Y substituting for Mg (Y(Mg)) in akimotoite (magnesium metasilicate) (space group R-3) (substitution level 1/8) was studied in r2SCAN, where its lattice constant a equals 4.774 Å, its c equals 13.89 Å, its mean dopant–neighbour distance over the 6 closest atoms equals 2.255 Å and its change in cell volume per atom equals 4.282 %. Within r²SCAN+D3(BJ), Se substituting for Te (Se(Te)) in ZnSb2Te (space group R3m) (substitution level 1/7) is found to have a lattice constant a of 4.211 Å, a c of 24.00 Å, a mean dopant–neighbour distance over the 3 closest atoms of 2.414 Å and a change in cell volume per atom of -1.073 %. Sc3Te2S2(110) (space group C2/m) (thickness t = 10.7 Å) was studied in HSE12s, where its work function equals 4.11 eV. Within HSE06, NbLaBa2O6 (space group P21/c) is found to have a computed maximum bandgap in the neighbourhood of the Fermi energy of 4.594 eV and a computed HOMO-LUMO gap of 4.594 eV. A (001) film of PtPd8Sn2 (about 12 Å thick (on the ordered crystal's own axes), with Ni for the outermost Pd) was studied in r2SCAN (remark: doubtful), where its work function equals 4.41 eV. Within rev-vdW-DF2, PdSeO3 (space group P21/m) is found to have a formation energy per atom of -0.72 eV atom⁻¹. Sb substituting for Te (Sb(Te)) (site 6 of 6) in Mo3HfSe2Te6 (space group P3m1) (substitution level 1/24) was studied in r²SCAN+rVV10, where its DOS within ~0.4 eV of EF equals 0.225 states/eV per atom. Within PBEsol, GaPd2La (space group R-3m) is found to have a DOS within ~0.2 eV of EF of 0.512 states/eV per atom and an average band velocity magnitude at EF of 5.333 10⁵ m/s. Within PBEsol, the (010) surface of HgZn4S4Se (space group Imm2) (7.8 Å film) is found to have an electron affinity (EA) of 4.17 eV. Within r2SCAN, Pd4Yb3 (space group R-3) is found to have a DOS within ~0.4 eV of EF of 0.341 states/eV per atom. Within PET-OMat-S (machine-learned potential), ordered Sn0.25Ge0.75Se0.125S0.375Te0.5 (space group Pm) is found to have a volume per atom of 26.3 Å3/atom. LaBiO4 (space group C2/c) was studied in r²SCAN+D3(BJ)-ATM (remark: doubtful), where its hole eff. mass (directional harmonic avg.) equals 2.304 mₑ.